First-principles data

We ran PBEsol ΔSCF on r²SCAN geometries on a Zr-for-Al substitution next to a F-for-O substitution in α-aluminum(III) oxide (charge -2, atom: Zr with 5 O at 2.10 to 2.47 Å, 1 F at 2.20 Å and 1 Al at 2.60 Å, part of the defect) (remark: such values missed their lab check, which had only other elements) and found that its ΔEB(Zr 3d) relative to Zr_Al (q = +1) is -4.46 eV.